DFT results

According to BLYP, NaMgBN₂ (I4̄m2) has a V/N of 15.7 A^3/atom. At the r2SCAN level, Ga₂Al₅P₇ (R3m) shows a conduction-band effective mass of 0.35 m_e. At the r2SCAN+rVV10 level, HfSnS₄ (P3m1) (ε_biax = +1.5% in the (0001) plane) shows an E(ε) − E(0) of 5.154 meV per atom and a ⟨σ∥⟩ (tension positive) of 2.428 GPa. According to DD-RSH-CAM, InSiS₃ (P3̄1m) has a calculated band gap of 2.65 eV.